isolated neutral Si–Re atom pair, Φ = V/VC, with VC the bare-nucleus Coulomb repulsion, lowest electronic state found by scalar-relativistic r2SCAN (remark: not checked against measurements; lacks spin-orbit coupling, which matters here) -> Coulomb screening function at an internuclear distance of 1.5 Å 0.00100, Coulomb screening function at an internuclear distance of 1.6 Å 0.000492, Coulomb screening function at an internuclear distance of 1.8 Å -0.000148, Coulomb screening function at an internuclear distance of 2 Å -0.000449